niobium germanium carbide MAX phase (space group P6<sub>3</sub>/mmc, no. 194) | hybrid DFT (HSE06) | calculated band gap 0.00 eV; vs measured: band gap 0 eV (a metal, no gap)
AlNi<sub>4</sub>Co<sub>2</sub>Ge<sub>5</sub> (space group I4/mmm, no. 139) | PET-OMat-S (machine-learned potential) | ΔE<sub>f</sub> -0.14 eV/atom
ZrAl2 (space group P6/mmm) | DFT (PBEsol) | N(E) within ~0.2 eV of E<sub>F</sub> 0.396 states/eV per atom | average electron speed at the Fermi level 6.281 10⁵ m/s
BaPtF (space group R-3m) | DFT (PBEsol) | Debye temperature from elastic wave velocities 216.9 K
SnInCu (space group F-43m, no. 216) | WC (remark: doubtful: it includes the strain energy of another functional's geometry) | ΔE<sub>f</sub> -0.03 eV/atom
AgNaTe (space group P6<sub>3</sub>/mmc, no. 194) | SevenNet-0 (machine-learned potential) (remark: without LO-TO splitting) | ω<sub>max</sub>(Γ) 139 1/cm
PbPd<sub>2</sub>Mn (space group Fm-3m, no. 225), ε<sub>biax</sub> = -1.2% in the (001) plane | TM | magnetic moment per atom 1.06 μB per atom
GaAlN2 (space group R-3m) | rSCAN | calculated direct gap E<sub>g</sub>,dir 3.519 eV
In2Ga3Al2Sb7 (space group R3m) | DFT (PBEsol) | softest optical mode frequency at q = 0 (negative if unstable) 23.33 1/cm | orientation-averaged phonon thermal conductivity at 300 K 8.861 W/mK | basal-plane (⊥ c) lattice thermal conductivity at T = 300 K 10.08 W/mK | c-axis lattice thermal conductivity at 300 K 6.427 W/mK | isotropic average of the lattice thermal conductivity tensor at 300 K in the absence of isotopic disorder 8.961 W/mK
Ag<sub>2</sub>SrSe<sub>2</sub> (space group P-3m1, no. 164) | vdW-DF3-opt1 | softest optical mode frequency at q = 0 (negative if unstable) 54.60 1/cm
NbWCN (space group Pmma, no. 51) | DFT (PBEsol) | mean atomic volume 10.3 Å^3/atom
In<sub>3</sub>BN<sub>4</sub> (space group P-43m, no. 215), under an applied pressure of 3 GPa | vdW-DF3-opt2 | N(E) within ~0.2 eV of E<sub>F</sub> 0.046 states/eV per atom